{"compound": "F–Si(100)(2×1) with one Si–F bond per dimer atom", "system": "Cl atom (bonded to Mo; one of 2 alike) of intact adsorbed MoO2Cl2, adsorbate coverage of 0.85 per nm²", "method": "r2SCAN+rVV10", "remark": "a bond of the surface opens", "Cl–Mo bond length [Å]": 2.26, "height above the topmost non-hydrogen atom of the adsorbate-free surface [Å]": 1.6}
{"compound": "SiI3N(C(CH3)(NCH3))(CH3) at the Si-terminated CoSi2 (111) surface", "method": "r2SCAN+rVV10//rev-vdW-DF2", "remark": "the same calculation in rev-vdW-DF2 missed its lab check; a lower, chelated state may have been missed", "adsorption energy E_ads (negative = bound) [eV]": -0.87, "E_form relative to CH4, NH3, SiH4, HI and H2 gases [eV]": 1.47}
{"compound": "wurtzite GaN with Zn on 16.7% of the cation sites and Si on 16.7% of the cation sites", "system": "stress-free, one quasi-random Ga32Zn8Si8N48 cell", "method": "HSE06", "remark": "not checked against measurements", "vL along c at constant D [km s⁻¹]": 8.32}
{"compound": "clean (10-10)-oriented GaN surface", "system": "reaction Al(CH3)3(g) → Al(CH3)2* + CH3* (dissociative adsorption; Al(CH3)2 goes to the N atom and CH3 to the Ga atom) at two top atoms that surface each other across a trough (bare Ga and bare N), 1.32 nm² surface cell", "method": "RPBE//r2SCAN+rVV10", "remark": "r2SCAN+rVV10 missed its lab check on barriers", "activation barrier from the adsorbed state [eV]": 0.00, "TS energy vs. separated reactants [eV]": -0.62, "reverse barrier [eV]": 0.50}
{"compound": "third intermediate in the aqueous cleavage of the Si-O bond of Si(NH2)(OH)2-OSiH3 (a cluster model of silicon oxynitride) by acid hydrolysis with H3O⁺", "system": "3 further explicit waters, etchant at 1 mol/L, associative path; at this point: adduct", "method": "B3LYP-D4/C-PCM", "Si–O distance to the leaving group [Å]": 1.892}
{"compound": "Pb-doped polar orthorhombic Hf0.5Zr0.5O2 (Pca2₁) with Pb on 9.38% of cation sites and charge-compensating vacancies on 4.69% of O sites", "system": "fully relaxed Zr15Hf14Pb3O61 supercell, one special quasi-random structure", "method": "PBEsol", "remark": "not checked against measurements", "a lattice parameter [Å]": 5.291, "b-axis length [Å]": 5.032, "lattice constant c [Å]": 5.124}
{"compound": "reaction [Fe(CN)2(H2O)4]⁺ + CN⁻ ⇌ [Fe(CN)3(H2O)3] + H2O in water", "system": "ligand, in any protonation state: cyanide", "method": "ωB97M-V/C-PCM//B3LYP-D4 with no outer waters", "remark": "the same calculation in ωB97M-V/SMD missed its lab check", "log10 of the complex formation constant at 25 °C": 16.5}
{"compound": "4H-silicon carbide", "system": "C-site F (FC), 4H polytype, charge +2, spin 1/2, on the quasi-cubic site of C, about Cs symmetry, nucleus: Si with 3 C at 1.82 to 1.85 Å and 1 F at 1.87 Å, 3.52 Å from the atom with the most spin", "method": "PBEsol on HSE06 geometries", "remark": "this charge is never the stable one; the isotropic part lacks core polarization", "²⁹Si isotropic hyperfine coupling constant [MHz]": -19.6, "anisotropic ²⁹Si hyperfine constant b (A∥ = a + 2b) [MHz]": -6.92}
{"compound": "V_S in free-standing monolayer 1T-HfS2", "method": "r2SCAN+rVV10", "remark": "depends on the cell's size; not checked against measurements", "neutral formation energy referenced to α-S [eV]": 3.91, "formation energy in charge state 0 with the chemical potentials at the Hf-rich limit [eV]": 1.30, "formation energy in charge state 0 with the chemical potentials at the S-rich limit [eV]": 3.91}
{"compound": "interstitial H near the interface of Al2O3 on GaN(0001)", "system": "2.5 Å into the GaN from interface 1, the Ga face, (0001), of GaN against Al2O3, bonded to 1 N at charge +1, bonded to 2 Ga at charge -1", "method": "TASK", "remark": "one site in one model; a metastable level in HSE06; the same calculation in HSE06 missed its lab check", "0/-1 CTL relative to the GaN VBM [eV]": 1.23}
{"compound": "wz-AlN:Mg,Ti with 25% Mg and 25% Ti as percentages of all cation sites", "system": "fully relaxed Al24Mg12Ti12N48 supercell, one special quasi-random structure", "method": "r²SCAN", "static relative permittivity εr normal to c at constant strain": 9.87, "clamped static relative permittivity along the c axis": 12.36}
{"compound": "SiH3 adsorbed on Ru(0001)-(2×2)-O with 0.25 ML O in hcp hollows", "system": "coverage 0.99 per nm², reacted: split into SiH2 (on O and Ru) and H (on Ru), 1 Si-H bond opened", "method": "RPBE", "remark": "not checked against measurements; other products may be lower", "E_ads for reactive adsorption from the gas phase (negative if exothermic) [eV]": -3.28}
{"compound": "Al(N(CH3)2)F* → Al(N(CH3)2)* + F* on the Al/Co-terminated CoAl(110) surface", "method": "r2SCAN+rVV10//rev-vdW-DF2", "remark": "this method puts whole depositions too far uphill; the slab's lower magnetic state isn't used", "ΔE_rxn (species adsorbed separately) [eV]": 0.70}
{"compound": "polar orthorhombic (Pca21) ZrO2 with Sr on 3.12% of the cation sites and compensating vacancies on 1.56% of the O sites", "system": "(001) film at 0% biaxial strain, one quasi-random Zr31SrO63 cell, single domain, axis 1 the long one and 3 along the polarization as counted from fluorite", "method": "PBEsol", "remark": "not checked against measurements", "stiffness coefficient C11 [GPa]": 348, "stiffness coefficient C22 [GPa]": 352, "stiffness coefficient C33 [GPa]": 349, "stiffness coefficient C23 [GPa]": 119, "stiffness coefficient C13 [GPa]": 110, "stiffness coefficient C12 [GPa]": 139}
{"compound": "N_O defect in a-In-Ga-Zn-O with a cation ratio of In:Ga:Zn = 2:1:1", "system": "at an O site with original bond lengths of 1.83 and 1.88 Å (Ga–O) and 2.12 Å (In–O), EF at the CBM, relative to ½N2 and ½O2", "method": "HSE06 (relaxed in HSE06)", "remark": "a learned potential made the glass; not checked against measurements, and a related check on crystals missed; one site in one model", "charged-state formation energy (q = +1) [eV]": 5.31, "charged-state formation energy (q = 0) [eV]": 4.73, "charged-state formation energy (q = -1) [eV]": 3.89}
{"compound": "GeOI⁻(g) → GeI(g) + O⁻(g)", "method": "ωB97M-V//ωB97X-D3(BJ)", "remark": "not checked against measurements", "dissociation energy D_0 [eV]": 6.18}
{"compound": "amorphous indium gallium zinc oxide with an atomic ratio of In:Ga:Zn = 3:1:1", "system": "Ga atom (bonded to 5 O at 1.88 to 2.01 Å), quenched, defect-free, sample ID 3", "method": "LAK on r2SCAN geometries", "remark": "such values missed their lab check; a learned potential made the glass", "C_Q(⁷¹Ga) [MHz]": -11.5}
{"compound": "rhombohedral indium gallium zinc oxide", "space_group": "R3m, no. 160", "system": "O-site N (NO), 3a site, CN = 3 (Ga), d_avg = 1.91 Å", "method": "DD-RSH-CAM", "remark": "this method missed its lab check", "most positive stable charge [e]": 1, "lowest stable defect charge state [e]": -1}
{"compound": "α-cristobalite SiO2(101) with 4.9 single silanols per nm²", "system": "etch step (*CH2)2(*O)SiF + HF(g) + H2O(g) → (*CH2)(*O)SiF2 + *CH3 + H2O(g) (HF breaking the Si-C back bond, with H2O as the proton's relay; CH2 in place of two of the site's O neighbours), 1.63 nm² cell", "method": "ωB97M-V//r2SCAN+rVV10", "remark": "not checked against measurements", "coadsorption energy of the two molecules before reaction (negative = bound) [eV]": -1.22, "reaction energy from the separated reactants to the separated products [eV]": -0.98, "ΔE_rxn (separated reactants → adsorbed products, before desorption) [eV]": -1.46, "E_des(product) [eV]": 0.48}
{"compound": "rutile titanium dioxide", "space_group": "P4_2/mnm, no. 136", "system": "Cr interstitial defect (Cr(i)), using elemental reference phases for the atomic chemical potentials", "method": "HSE06", "remark": "a lower state may be missing; a hybrid suits this metal reservoir poorly; not checked against measurements", "defect formation energy E^f for a mid-gap Fermi level [eV]": -4.06, "lowest-formation-energy charge state at midgap [e]": 3, "formation energy (charge +4, Fermi level at VBM) [eV]": -10.40, "formation energy (charge +3, Fermi level at VBM) [eV]": -9.17, "formation energy (charge +1, Fermi level at VBM) [eV]": -2.68, "formation energy (charge 0, Fermi level at VBM) [eV]": 0.61}
{"compound": "electron attachment to an isolated SbBr2(NH2) molecule with dissociation into neutral SbBr2 and the NH2⁻ anion", "method": "r2SCAN-D4//ωB97X-D3(BJ)", "remark": "not checked against measurements", "thermochemical threshold Eth(0 K) [eV]": 2.09}
{"compound": "N_O defect in a-In-Ga-Zn-O with a cation ratio of In:Ga:Zn = 1:2:1", "system": "site average", "method": "DD-PBE0", "remark": "a learned potential made the glass; not checked against measurements, and a related check on crystals missed", "charge-state transition level (+/-) under the CBM [eV]": 1.44, "charge-state transition level (+/-) referenced to the VBM [eV]": 2.37}
{"compound": "wurtzite Al0.75Sc0.25N with Ca on 4.17% of the cation sites and O on 4.17% of the anion sites", "system": "stress-free, one quasi-random Al34Sc12Ca2N46O2 cell", "method": "PBEsol", "remark": "not checked against measurements", "a lattice parameter [Å]": 3.253, "lattice constant c [Å]": 4.998}
{"compound": "β-Si3N4(0001) with 6.0 F and 6.0 NH per nm², after adsorbing 4.0 HF per nm²", "system": "reaction HF(g) → HF(surface, split or whole), 1.50 nm² cell", "method": "RPA@PBEsol//r2SCAN+rVV10", "remark": "not checked against measurements; a rebuilt layer, which a real surface needn't reach", "integral reaction energy at this coverage, averaged from zero coverage [eV]": -0.80}
{"compound": "gas-phase reaction P(CF3)3 → P(CF3)2 + CF3", "method": "PBE0-D3(BJ)", "BDE_298 [kJ/mol]": 270.4, "reaction entropy at a temperature of 298 K and a pressure of 1 bar [J/(mol K)]": 200}
{"compound": "Rh adatom on free-standing 1H-MoS2 monolayer with a θ = 21.8° 5-7 tilt GB featuring S-S bonds", "method": "HSE06+rVV10 on r2SCAN+rVV10 geometries", "remark": "not checked against measurements; a trap on the path costs more to leave; assumes that the spin changes freely; leaving the opening costs more", "through-plane migration barrier across the sheet from the landing site [eV]": 0.68}
{"compound": "α-Al2O3", "space_group": "R-3c", "system": "Cr on Al's site, neutral, 3 unpaired electrons, 1e20 defects/cm³, averaged over directions", "method": "HSE06 (partly with r2SCAN force constants) + T-matrix and Boltzmann transport", "remark": "the same calculation in r2SCAN missed its lab check; leaves out scattering by the defect's spin or reorientation", "phonon heat conductivity at a temperature of 200 K [W m-1 K-1]": 65.9, "phonon heat conductivity at a temperature of 400 K [W m-1 K-1]": 24.7, "phonon heat conductivity at a temperature of 600 K [W m-1 K-1]": 15.9}
{"compound": "BPSG oxide with atomic ratios B/Si = 3/14 and P/Si = 2/14 (simulation cell Si28B6P4O75)", "system": "one CH4 molecule, most stable site in a single supercell, center 2.91 Å from the nearest unperturbed host atom, shortest guest–host distance d(H–O) = 2.40 Å, static", "method": "r2SCAN+rVV10", "remark": "the glass is a bond-switching model", "13th highest guest harmonic frequency in the frozen-host approximation [cm⁻¹]": 120}
{"compound": "corundum-type gallium oxide", "system": "Ga-site Fe (FeGa), charge q = 0, 2S = 5, n_def = 1×10²⁰ cm⁻³, direction-averaged", "method": "r2SCAN + T-matrix and Boltzmann transport", "remark": "this method missed its lab check; leaves out scattering by the defect's spin or reorientation", "lattice thermal conductivity at 300 K with defect scattering from the mass difference only [W m-1 K-1]": 16.3, "LTC at 300 K with the defect modelled solely by changes in interatomic force constants [W m-1 K-1]": 16.3}
{"compound": "an isolated pair of neutral B and Al atoms", "system": "lowest electronic state found, spin-unrestricted", "method": "scalar-relativistic MP2", "remark": "unlike r2SCAN's", "twice the total spin projection (2S_z) at 0.7 Å": 0.00, "twice the total spin projection (2S_z) at 0.8 Å": 0.00, "twice the total spin projection (2S_z) at 0.9 Å": 0.00}
{"compound": "hexagonal La2O3", "space_group": "P-3m1", "system": "Sc on La's site, in its lowest form at each charge", "method": "DD-r2SCAN", "remark": "the supercell may bias an open shell's anisotropy; not checked against measurements", "strain derivative of the defect formation energy, dE_f/dε, for biaxial tension in the (001) plane, q = +1, EF at the VBM [meV/%]": 95, "strain derivative of the defect formation energy for uniaxial stress along [100] (tensile strain positive), charge state +1, EF at the VBM, minimum over defect orientations [meV/%]": 13, "formation energy change per unit tensile strain under [100] uniaxial stress, highest value over orientations, q = +1, EF at the valence band maximum [meV/%]": 21}
{"compound": "a free-standing (101) film of 2 cation layers cut from tetragonal (P42/nmc) ZrO2", "system": "indexed on a 3.6 × 3.6 × 5.2 Å cell, with 4 H2O taken up on each face per 45 Å² cell", "method": "one-shot HSE06 on r2SCAN+rVV10 orbitals and geometries", "remark": "not checked against measurements", "ΔE vs. bulk m-phase (P21/c) and free H2O at 0 K [meV per cation]": -51.5, "total energy of the corresponding bulk phase relative to the bulk m-phase (P21/c) [meV per cation]": 96.6}